Computed values

CaLa₄Au₅, (110) slab, around 10 Å thick, {110} surface in the parent cubic setting, substitutional Sr on the outermost Ca sites / HSE06 / work function Φ: 2.78 eV
(110) Ta₂Co₂AlSb surface (I-42d), 4.1 Å thick film / optPBE-vdW / work function Φ: 4.44 eV
BaPt2Zn2 (I4/mmm), (100) surface, 6.5 Å film / r²SCAN+SOC (remark: doubtful) / work function Φ: 3.55 eV
(100) Hf₆CN₅ surface (C2/m), 13.5 Å thick film / r2SCAN / work function Φ: 1.99 eV
(110) MgNi₂Al surface (P4/mmm), 8.1 Å thick film / HSEsol / work function Φ: 4.36 eV
Ti2GaC MAX phase (P63/mmc), (10-10) surface, 7.9 Å film / PBEsol / work function Φ: 3.93 eV
ZrCuSi (Pnma), (001) surface, 14.4 Å film / HSE06 / work function Φ: 3.28 eV
(100) PtAg₂ surface (P2/m), 13.8 Å thick film / HISS (remark: doubtful) / work function Φ: 4.70 eV
Sc2Rh6B (Fm-3m), (111) surface, 9.1 Å film / HSEsol / work function Φ: 4.47 eV
(10-10) La₆AlTe₂ surface (P-62m), 14.9 Å thick film / HISS / work function Φ: 2.98 eV
(10-10) Y₃PdAl₅ surface (P-62m), 18.1 Å thick film / r2SCAN / work function Φ: 3.39 eV
Ca2Ni2GaC (Immm), (100) surface, 4.0 Å film / PBEsol / work function Φ: 3.46 eV
(110) MoCr surface (Pm-3m), 6.3 Å thick film / HSE12s / work function Φ: 4.74 eV
(110) AgInSn₂ surface (P4/mmm), 11.7 Å thick film / r2SCAN / work function Φ: 4.18 eV
(100) VCoGe surface (Pnma), 14.9 Å thick film / HSE06 / work function Φ: 3.97 eV
(11-20) IrNi₂Sb₆ surface (P-31m), 9.9 Å thick film / r2SCAN / work function Φ: 4.72 eV
MgPt2Ga (P63/mmc), (11-20) surface, 10.6 Å film / HSE06 / work function Φ: 4.60 eV
(010) V₁₁Cr surface (Cmmm), 12.5 Å thick film / r2SCAN / work function Φ: 4.88 eV
(001) Ag₂Zn₃Ga₂ surface (C2/m), 13.0 Å thick film / r²SCAN+SOC / work function Φ: 4.53 eV
(11-20) V₄InC₂As surface (P-6m2), 6.0 Å thick film / r2SCAN / work function Φ: 4.14 eV
(101) AgF₂ surface (I4/mcm), 8.6 Å thick film / MS0 / work function Φ: 6.63 eV
(001) Rb surface (I4/mmm), 10.7 Å thick film / MS1 / work function Φ: 2.08 eV [experimental value: Rb (bcc, Im-3m): work function = 2.09 eV]
U2Ni2Sn (P4/mbm), (100) surface, 13.3 Å film / BEEF-vdW (remark: doubtful) / work function Φ: 3.67 eV
(100) Sc₅PSe₄ surface (I4/m), 17.0 Å thick film / HSE06 / work function Φ: 2.78 eV